Simulation summary

* reaction PtOF⁺(g) → PtF⁺(g) + O(g): ωB97M-V//ωB97X-D3(BJ) (remark: not checked against measurements; a ground state's spin is unsure) dissociation energy at 0 K 2.96 eV
* gas-phase reaction SiH3I → SiH2I + H: PBE0-D3(BJ) reactant Si-H distance to the leaving group 1.480 Å, sum of Wiberg-Mayer bond orders to the leaving ligand 0.94, compliance-based force constant of the bond that breaks 289 N/m, Bader fragment charge of the leaving ligand before dissociation -0.66 e, vertical electronic dissociation energy (unrelaxed fragments) 374 kJ/mol
* MoF₄ on Si-terminated Mo₅Si₃(110): rev-vdW-DF2 (remark: this method missed its lab check) energy of adsorption (negative = exothermic) -2.60 eV, formation energy with Mo(s), HF(g) and H₂(g) as reference states -2.23 eV
* hcp Ru(0001) / Lu-terminated C15 Al2Lu(111) junction, ordered bottom → top, 4:1 lateral supercell, strained ≤0.4%, close-packed directions in parallel: RPBE (remark: the same calculation in r2SCAN missed its lab check; an idealized interface) Ru/Al₂Lu work of adhesion, Ru lower and Al₂Lu upper 3.60 J m⁻²
* Si, Ge interstitial, charge +1, spin 1/2, about C3v symmetry, nucleus: Ge with 7 Si at 2.46 to 2.71 Å, part of the defect and with the most spin: r2SCAN on HSE06 geometries (remark: this charge is never the stable one; probably depends on the cell's size; the isotropic part lacks core polarization) isotropic hyperfine coupling A_iso of the ⁷³Ge nucleus -4.31 MHz, ⁷³Ge dipolar hyperfine constant T (A∥ = a_iso + 2T) -10.0 MHz
* Ru-Al compound RuAl in Pm-3m, #221, Pt substituting for Ru at the (110) antiphase boundary, R = 1/2[1-11], after in-plane sliding away from the ideal structure: r2SCAN meta-GGA distance between platinum and its closest atom, for Pt on the site nearest the fault plane 2.577 Å, nearest-neighbor distance of Pt far from the fault 2.627 Å, defect relaxation volume away from the fault, in the bulk-like region 1.0 Å³
* hydroxylated alpha-Al₂O₃ (0001) surface with 15.3 bridging OH groups per square nanometre, reaction O-H* + O-SiH2Cl* → (O)2SiH2* + HCl (later ligand exchange; following O-H* + SiH2Cl2 → O-SiH2Cl* + HCl; the grafted Si is bonded to one O of the surface), in-plane supercell area 1.37 nm²: r2SCAN+rVV10 (remark: this method missed its lab check on barriers) ΔE‡ 0.52 eV, reverse barrier height with respect to an intermediate 0.18 eV, effective energy barrier including the desorption step (largest climb from any state to any later state) 0.82 eV
* Si dangling-bond defect backed by Ge, O and Si, one each, near the interface of HfO₂/SiO₂ on Si₀.₅Ge₀.₅(001) strained to Si, 0.7 Å into the Si0.5Ge0.5 from interface 1, the upper (001) face of Si0.5Ge0.5 against SiO2, total charge 0, reaction: Si• + H2 → Si-H + H: r2SCAN+rVV10 (remark: one path at one site in one model; the released atom ends up bonded, not free; the same calculation in HSE06 missed its lab check) energy barrier from the initial state to the transition state 0.85 eV
* gas-phase dissociative electron attachment e⁻ + GaMe2(OPh) → GaMe2⁻ + OPh: B2GP-PLYP-D3(BJ)//ωB97X-D3(BJ) (remark: not checked against measurements; spin-contaminated) Eth (thermochemical, 0 K) 2.80 eV
* tetragonal (P42/nmc) ZrO2 with Si on 6.25% of the cation sites, clamped to the polar phase's (111) plane at +2% biaxial strain, in its own lowest orientation, one quasi-random Zr30Si2O64 cell: r2SCAN+rVV10 (remark: this method missed its lab check; the tetragonal cell is distorted, and is tetragonal only on average) E − E(monoclinic film) -56.6 meV per formula unit
* indium phosphide (InP), Bi substitutional on In: r2SCAN+rVV10 Bader charge on Bi for defect charge state q = +2 0.82 e, Bader charge on Bi for defect charge state q = +1 0.83 e, Bader charge on Bi for defect charge state q = 0 0.85 e
* amorphous indium gallium oxide with an atomic In:Ga ratio of 3:1, 13 O atoms (those within 4 Å of the defect) at an O vacancy holding one H (charge +1; as H on metal; the missing O was bonded to 4 In; nearest metals In at 2.1 Å, In at 2.2 Å, In at 2.3 Å, In at 3.0 Å and Ga at 3.3 Å): r2SCAN meta-GGA (remark: not checked against measurements; a learned potential made the glass; without the cell's charged background, about 0.2 eV higher per unit of positive charge) average initial-state O 1s core-level binding energy shift relative to the same atoms in the defect-free structure 0.16 eV
* InGaZnO₄ (amorphous, low density, 5.24 g/cm³), In atom (bonded to 5 O; to 4 O without the defect; 3.15 Å from the defect) at an O vacancy (charge +2; the missing O was bonded to 2 In and 2 Zn; nearest metals Zn at 2.3 Å, Zn at 3.1 Å, In at 3.1 Å and In at 3.2 Å): LAK on r2SCAN geometries (remark: such values missed their lab check, which had only other elements; a learned potential made the glass) quadrupole coupling constant C_Q of ¹¹⁵In 239 MHz
* gas-phase electron–IrFCl₃ collision process yielding the IrFCl₂⁺ fragment ion, a neutral Cl atom and 2 free electrons: CCSD(T)//ωB97X-D3(BJ) (remark: not checked against measurements; a ground state's spin is unsure) Eth (thermochemical, 0 K) 12.15 eV
* COH adsorbed on Si-terminated NbSi2(10-12): optB88-vdW//rev-vdW-DF2 (remark: the same calculation in rev-vdW-DF2 missed its lab check) formation energy referenced to gas-phase CH₄, H₂O and H₂ 1.78 eV
* cobalt silicide (CoSi) in P2₁3, #198, isolated 1.75 nm thick (100) slab, thickness 32 atomic layers, two mixed Co/Si surfaces, each cut 0.87 Å above the underlying Co/Si layer: PBEsol on rescaled r2SCAN geometries (remark: functionals differ widely on its moments) maximum atomic magnetic moment 0.00 μ_B